crystal, system, theory, remark, result
pristine (010) facet of Pnma NiSi (smallest lattice constant b), "Cl atom (bonded to Mo, and to Ni of the surface) of intact adsorbed MoCl5, surface coverage 0.89 nm⁻²", PBEsol ΔSCF on r²SCAN+rVV10 geometries, "not checked against measurements; the thin slab distorts; the surface is metastable, as it has a lower form; partly dissociated, with a bond stretched by over 18%; at best metastable, as a reacted form is lower", Cl 2p3/2 binding energy plus the adsorbate-free surface's work function minus the 2p3/2 binding energy of Cl bonded to H in gaseous HCl -4.21 eV
bare Mo(110), "Cl atom (bonded to 3 Mo of the surface) of the adsorbed product of the step WCl5 → WCl4* + Cl*, coverage 0.89 per nm²", r²SCAN ΔSCF on r²SCAN+rVV10 geometries, not checked against measurements; the product may have lower forms, "Cl 2p3/2 binding energy plus the adsorbate-free surface's work function minus the 2p3/2 binding energy of Cl bonded to H in gaseous HCl -3.46 eV; Cl 2p3/2 CLS in the initial-state approximation, relative to Cl bonded to H in gas-phase HCl, after addition of the adsorbate-free slab's work function 0.86 eV; final-state term of ΔBE(Cl 2p3/2) vs. Cl bonded to H in gas-phase HCl, after adding the work function Φ of the adsorbate-free surface -4.32 eV"
bare W(110), "Cl atom (bonded to 3 W of the surface) of the adsorbed product of the step MoOCl4 → MoOCl3* + Cl*, coverage 0.88 per nm²", r²SCAN ΔSCF on r²SCAN+rVV10 geometries, not checked against measurements; not fully relaxed in its magnetic state; the product may have lower forms, "Cl 2p3/2 binding energy plus the adsorbate-free surface's work function minus the 2p3/2 binding energy of Cl bonded to Mo in gaseous MoOCl4 -1.32 eV; Cl 2p3/2 CLS in the initial-state approximation, relative to Cl bonded to Mo in gas-phase MoOCl4, after addition of the adsorbate-free slab's work function 1.11 eV; final-state term of ΔBE(Cl 2p3/2) vs. Cl bonded to Mo in gas-phase MoOCl4, after adding the work function Φ of the adsorbate-free surface -2.43 eV"
clean Ru(0001) surface, "Cl atom (bonded to Al) of intact adsorbed AlCl3, surface coverage 0.99 nm⁻²", PBEsol ΔSCF on r²SCAN+rVV10 geometries, "not checked against measurements; at best metastable, as a reacted form is lower", Cl 2p3/2 binding energy plus the adsorbate-free surface's work function minus the 2p3/2 binding energy of Cl bonded to Al in gaseous AlCl3 -3.07 eV
α-cristobalite SiO2(101) with 2.4 OSiMe3 and 2.4 OH per nm², "Cl atom (bonded to Al; one of 3 alike) of intact adsorbed AlCl3, coverage 0.61 per nm²", r²SCAN ΔSCF on r²SCAN+rVV10 geometries, not checked against measurements; one of several forms of this termination, "EB(Cl 2p3/2) − EB(Cl 2p3/2, Cl bonded to Al in AlCl3 gas) -2.27 eV; ΔBE_initial(Cl 2p3/2) vs. Cl bonded to Al in AlCl3(g) -1.38 eV; final-state relaxation contribution to the Cl 2p3/2 chemical shift from chlorine bonded to aluminum in the free AlCl3 molecule -0.89 eV"
hydroxyl-covered (0001) face of alpha-Al2O3 bearing 15.3 bridged OH groups per square nanometre, "Cl atom (bonded to Mo; one of 3 alike) of intact adsorbed MoOCl4, surface coverage 0.73 nm⁻²", HSE06 ΔSCF on r²SCAN+rVV10 geometries, "not checked against measurements; a bond of the surface opens; less sure, as electrons probably drifted into a level that the hole pulls down; a charge-transfer final state, so the main line may lie higher", "EB(Cl 2p3/2) − EB(Cl 2p3/2, Cl bonded to Mo in MoOCl4 gas) -2.92 eV"
bare AlN(10-10) surface, "Cl atom (in Cl3Si; bonded to Si; one of 2 alike) of reacted SiCl4 (split into Cl3Si (on Al and N) and Cl (on Al)), surface coverage 1.08 nm⁻²", HSE06 ΔSCF on r²SCAN+rVV10 geometries, not checked against measurements; other products may be lower, "EB(Cl 2p3/2) − EB(Cl 2p3/2, Cl bonded to Si in SiCl4 gas) -1.83 eV"
bare RuAl(110) surface, "Cl atom (bonded to Al and 2 Ru of the surface; one of 2 alike) of reacted SiMe2Cl2 (split into C2H6Si (on Ru) and 2 × Cl (on Al and Ru)), surface coverage 1.00 nm⁻²", PBEsol ΔSCF on r²SCAN+rVV10 geometries, not checked against measurements; other products may be lower, "core-level Cl 2p3/2 binding-energy shift (relative to Cl bonded to Si in gaseous SiMe2Cl2, after adding the adsorbate-free surface's work function) -2.06 eV"
a-Si3N4 with 4.3 NH2/nm² and 4.3 NH/nm², "Cl atom (bonded to Si; accepting an H bond from N; Cl-Si 2.21 Å) of intact adsorbed SiHCl3, surface coverage 0.86 nm⁻²", PBEsol ΔSCF on r²SCAN+rVV10 geometries, "not checked against measurements; one small patch, and a learned potential made the glass; the surface is metastable, as it has a lower form", "EB(Cl 2p3/2) − EB(Cl 2p3/2, Cl bonded to Si in SiHCl3 gas) -3.80 eV"
Si0.5Ge0.5(100)-(2×1) with the dangling bond of every dimer atom saturated by one H, "Cl atom (in ClOS; bonded to S) of reacted SOCl2 (split into ClOS (on Si) and Cl (on Ge)), surface coverage 0.82 nm⁻²", r²SCAN ΔSCF on r²SCAN+rVV10 geometries, "not checked against measurements; one random arrangement of the alloy; other products may be lower; less sure, as electrons probably drifted into a level that the hole pulls down", "EB(Cl 2p3/2) − EB(Cl 2p3/2, Cl bonded to S in SOCl2 gas) -2.14 eV; final-state relaxation contribution to the Cl 2p3/2 chemical shift from chlorine bonded to sulfur in the free SOCl2 molecule -1.57 eV"
bare TiN(100), "Cl atom (bonded to Ti of the surface) of reacted SiH2Cl2 (split into ClH2Si (on Ti) and Cl (on Ti)), coverage 0.86 per nm²", r²SCAN ΔSCF on r²SCAN+rVV10 geometries, not checked against measurements; other products may be lower, "Cl 2p3/2 binding energy plus the adsorbate-free surface's work function minus the 2p3/2 binding energy of Cl bonded to Si in gaseous SiH2Cl2 -5.73 eV; Cl 2p3/2 CLS in the initial-state approximation, relative to Cl bonded to Si in gas-phase SiH2Cl2, after addition of the adsorbate-free slab's work function -3.01 eV; final-state term of ΔBE(Cl 2p3/2) vs. Cl bonded to Si in gas-phase SiH2Cl2, after adding the work function Φ of the adsorbate-free surface -2.72 eV"
clean a-InGaZnO4 slab, "Cl atom (in Cl5Si2; bonded to Si; one of 4 alike) of reacted Si2Cl6 (split into Cl5Si2 (on O and Zn) and Cl (on Ga)), surface coverage 0.86 nm⁻²", PBEsol ΔSCF on r²SCAN+rVV10 geometries, "not checked against measurements; one small patch, and a learned potential made the glass; other products may be lower", "EB(Cl 2p3/2) − EB(Cl 2p3/2, Cl bonded to Si in Si2Cl6 gas) -0.87 eV"
"Si(100)-(2×1), with one Cl on each dimer atom", "Cl atom (bonded to Si of the surface; Cl-surface Si 2.07 Å) of reacted Cl2 (split into 2 × Cl (on Si)), coverage 0.85 per nm²", HSE06 ΔSCF on r²SCAN+rVV10 geometries, not checked against measurements; other products may be lower, Cl 2p3/2 BE shift (reference: Cl attached to Cl in Cl2 vapor) -2.94 eV
bare Ir(111), "Cl atom (bonded to 3 Ir of the surface) of reacted BCl3 (split into BCl2 (on Ir) and Cl (on Ir)), coverage 0.98 per nm²", r²SCAN ΔSCF on r²SCAN+rVV10 geometries, not checked against measurements; other products may be lower, "Cl 2p3/2 binding energy plus the adsorbate-free surface's work function minus the 2p3/2 binding energy of Cl bonded to B in gaseous BCl3 -2.57 eV; Cl 2p3/2 CLS in the initial-state approximation, relative to Cl bonded to B in gas-phase BCl3, after addition of the adsorbate-free slab's work function 1.35 eV; final-state term of ΔBE(Cl 2p3/2) vs. Cl bonded to B in gas-phase BCl3, after adding the work function Φ of the adsorbate-free surface -3.92 eV"
bare Al(111), "Cl atom (bonded to 2 Al of the surface) of the adsorbed product of the step MoCl4* → MoCl3* + Cl* (earlier: MoCl5 dissociates at its bond to Cl), coverage 0.91 per nm²", RPBE ΔSCF on r²SCAN+rVV10 geometries, not checked against measurements; the product may have lower forms, Cl 2p3/2 binding energy plus the adsorbate-free surface's work function minus the 2p3/2 binding energy of Cl bonded to H in gaseous HCl -4.30 eV
"hydroxylated monoclinic HfO2(-111), with 2.3 terminal OH and 2.3 bridging OH per nm²", "Cl atom (in Cl3Hf; bonded to Hf) of the adsorbed product of the step O-H* + HfCl4 → O-HfCl3* + HCl, coverage 0.76 per nm²", HSE06 ΔSCF on r²SCAN+rVV10 geometries, not checked against measurements; the product may have lower forms, "EB(Cl 2p3/2) − EB(Cl 2p3/2, Cl bonded to Hf in HfCl4 gas) -2.34 eV"
clean Rh(111) surface, "Cl atom (bonded to Si, and to Rh of the surface) of intact adsorbed SiMe3Cl, surface coverage 1.01 nm⁻²", PBEsol ΔSCF on r²SCAN+rVV10 geometries, "not checked against measurements; at best metastable, as a reacted form is lower", "core-level Cl 2p3/2 binding-energy shift (relative to Cl bonded to Si in gaseous SiMe3Cl, after adding the adsorbate-free surface's work function) -0.55 eV"
bare GaN(10-10), "Cl atom (in ClMoO2; bonded to Mo, and to Ga of the surface) of the adsorbed product of the step MoO2Cl2 → MoO2Cl* + Cl*, coverage 1.01 per nm²", r²SCAN ΔSCF on r²SCAN+rVV10 geometries, not checked against measurements; the product may have lower forms, "EB(Cl 2p3/2) − EB(Cl 2p3/2, Cl bonded to Mo in MoO2Cl2 gas) -2.53 eV; ΔBE_initial(Cl 2p3/2) vs. Cl bonded to Mo in MoO2Cl2(g) -0.83 eV; final-state relaxation contribution to the Cl 2p3/2 chemical shift from chlorine bonded to molybdenum in the free MoO2Cl2 molecule -1.70 eV"
hexagonal La2O3 with a bare (0001) surface, "Cl atom (in ClMoO2; bonded to Mo) of the adsorbed product of the step MoO2Cl2 → MoO2Cl* + Cl*, surface coverage 0.83 nm⁻²", PBEsol ΔSCF on r²SCAN+rVV10 geometries, "not checked against measurements; the product may have lower forms; a little less sure, as it converged slowly", "EB(Cl 2p3/2) − EB(Cl 2p3/2, Cl bonded to Mo in MoO2Cl2 gas) -3.81 eV"
"bare, distorted (100) surface of cubic TaN", "Cl atom (bonded to Ta of the surface) of reacted SiH2Cl2 (split into ClH2Si (on Ta) and Cl (on Ta)), surface coverage 0.65 nm⁻²", RPBE ΔSCF on r²SCAN+rVV10 geometries, "not checked against measurements; the thin slab distorts; the surface is metastable, as it has a lower form; the slab is probably too thin, so it may be 0.4 eV off; other products may be lower", Cl 2p3/2 binding energy plus the adsorbate-free surface's work function minus the 2p3/2 binding energy of Cl bonded to Si in gaseous SiH2Cl2 -4.74 eV
bare NiAl(110) surface, "Cl atom (bonded to Al and 2 Ni of the surface) of reacted SnCl4 (split into Cl3Sn (on Al and Ni) and Cl (on Al and Ni)), surface coverage 1.08 nm⁻²", r²SCAN ΔSCF on r²SCAN+rVV10 geometries, not checked against measurements; other products may be lower, "Cl 2p3/2 binding energy plus the adsorbate-free surface's work function minus the 2p3/2 binding energy of Cl bonded to Sn in gaseous SnCl4 -2.58 eV; Cl 2p3/2 CLS in the initial-state approximation, relative to Cl bonded to Sn in gas-phase SnCl4, after addition of the adsorbate-free slab's work function 0.25 eV; final-state term of ΔBE(Cl 2p3/2) vs. Cl bonded to Sn in gas-phase SnCl4, after adding the work function Φ of the adsorbate-free surface -2.83 eV"
4H-SiC(0001) surface functionalized with one OH at each top-layer Si site, "Cl atom (in Cl3Hf; bonded to Hf; one of 3 alike) of the adsorbed product of the step O-H* + HfCl4 → O-HfCl3* + HCl, surface coverage 1.02 nm⁻²", r²SCAN ΔSCF on r²SCAN+rVV10 geometries, not checked against measurements; an idealized termination; the product may have lower forms, "EB(Cl 2p3/2) − EB(Cl 2p3/2, Cl bonded to Hf in HfCl4 gas) -2.86 eV; ΔBE_initial(Cl 2p3/2) vs. Cl bonded to Hf in HfCl4(g) -1.75 eV; final-state relaxation contribution to the Cl 2p3/2 chemical shift from chlorine bonded to hafnium in the free HfCl4 molecule -1.11 eV"
bare Cu(111), "Cl atom (in ClSi; bonded to Si) of reacted SiCl2 (split into ClSi (on Cu) and Cl (on Cu)), coverage 1.14 per nm²", RPBE ΔSCF on r²SCAN+rVV10 geometries, not checked against measurements; other products may be lower, Cl 2p3/2 binding energy plus the adsorbate-free surface's work function minus the 2p3/2 binding energy of Cl bonded to Si in gaseous SiCl2 -2.29 eV
OH-terminated bixbyite Y2O3(111) with a bridging OH density of 3.1 nm⁻², "Cl atom (in ClMoO2; bonded to Mo) of the adsorbed product of the step O-H* + MoO2Cl2 → O-MoO2Cl* + HCl, surface coverage 0.52 nm⁻²", HSE06 ΔSCF on r²SCAN+rVV10 geometries, "not checked against measurements; the product may have lower forms; less sure, as electrons probably drifted into a level that the hole pulls down", "EB(Cl 2p3/2) − EB(Cl 2p3/2, Cl bonded to Mo in MoO2Cl2 gas) -1.86 eV"